DFT results

Compound & Case & Functional & Remark & Result \\
\hline
hydroxylated (0001) surface of α-Al$_{2}$O$_{3}$ with a bridging OH density of 15.3 nm⁻² & surface O atom (bonded to H and 2 Al, and to Ti of the adsorbate; donating 2 H bonds to O; level with the adsorbate-free surface's top heavy atom; one of 3 alike) beside intact adsorbed TiBr4, coverage 0.73 per nm² & r2SCAN ΔSCF on r2SCAN+rVV10 geometries & its lab check passed, but had no case like this & O 1s binding energy (referenced to the vacuum level of the adsorbate-free surface, calibrated to one measured line) 535.98 eV; O 1s CLS relative to the substrate component 1.74 eV; initial-state part of BE(O 1s) − BE(substrate O 1s) 1.60 eV; core-hole screening contribution to the O 1s BE shift relative to the substrate signal 0.14 eV \\
low-cristobalite SiO$_{2}$ (101) facet terminated by single silanols at 4.9/nm² & surface O atom (bonded to H and Si, and to Zr of the adsorbate; 0.1 Å above the adsorbate-free surface's top heavy atom) beside the adsorbed product of the step O-H* + Zr(NMe2)4 → O-Zr(NMe2)3* + HNMe2, coverage 0.61 per nm² & r2SCAN ΔSCF on r2SCAN+rVV10 geometries & its lab check passed, but had no case like this; the product may have lower forms & O 1s binding energy (referenced to the vacuum level of the adsorbate-free surface, calibrated to one measured line) 538.95 eV; O 1s CLS relative to the substrate component 0.98 eV; initial-state part of BE(O 1s) − BE(substrate O 1s) 0.83 eV; core-hole screening contribution to the O 1s BE shift relative to the substrate signal 0.15 eV \\
amorphous Al2O3 on amorphous InGaZnO4 & mean line of the regular O atoms inside the amorphous Al2O3 in a stack & HSE06 ΔSCF & one small model of the interface; the band offset between the layers probably has the wrong sign & O 1s core level to amorphous InGaZnO$_{4}$ VBM energy separation (calibrated to one measured peak) 528.22 eV \\
($\bar{1}$11)-oriented monoclinic HfO$_{2}$ after surface hydroxylation (2.3 × 10¹⁴ terminal and 2.3 × 10¹⁴ bridging OH groups/cm²) & surface O atom (bonded to H and Hf, and to Al of the adsorbate; donating an H bond to O; level with the adsorbate-free surface's top heavy atom) beside intact adsorbed AlMe2Cl, coverage 0.76 per nm² & PBEsol ΔSCF on r2SCAN+rVV10 geometries & its lab check passed, but had no case like this & O 1s binding energy (referenced to the vacuum level of the adsorbate-free surface, calibrated to one measured line) 536.78 eV; O 1s CLS relative to the substrate component 1.43 eV \\
bare amorphous InGaZnO4 & O atom (bonded to C, and to Zn of the surface) of intact adsorbed acetic acid, coverage 0.86 per nm² & HSE06 ΔSCF on r2SCAN+rVV10 geometries & its lab check passed, but had no case like this; one small patch, and a learned potential made the glass; at best metastable, as a reacted form is lower & O 1s binding energy (referenced to the vacuum level of the adsorbate-free surface, calibrated to one measured line) 538.02 eV; O 1s CLS relative to the substrate component 1.97 eV \\
(2×2) phase of fcc-site O on Ir(111) at 1/4 ML coverage & O atom (bonded to C; one of 4 alike) of intact adsorbed Mo(CO)6, coverage 0.98 per nm² & PBEsol ΔSCF on r2SCAN+rVV10 geometries & its lab check passed, but had no case like this; partly dissociated, with a bond stretched by over 18%; at best metastable, as a reacted form is lower; a bond of the surface opens & O 1s core-level binding energy relative to E$_{F}$ (calibrated against one experimental peak) 532.52 eV \\
bare Pnma-NiSi(010) (shortest cell edge along b) & O atom (bonded to C, and to Si of the surface) of intact adsorbed CF3COOH, coverage 0.89 per nm² & PBEsol ΔSCF on r2SCAN+rVV10 geometries & its lab check passed, but had no case like this; the thin slab distorts; the surface is metastable, as it has a lower form; at best metastable, as a reacted form is lower & O 1s core-level binding energy relative to E$_{F}$ (calibrated against one experimental peak) 532.00 eV \\
Ru(0001) fully covered with fcc-site H & O atom (in H2O2; bonded to H and O; donating an H bond to O) of reacted O3 (split into H2O2 (with H2 from the slab, on Ru) and O (on Ru)), coverage 0.99 per nm² & r2SCAN ΔSCF on r2SCAN+rVV10 geometries & other products may be lower & O 1s core-level binding energy relative to E$_{F}$ (calibrated against one experimental peak) 531.75 eV \\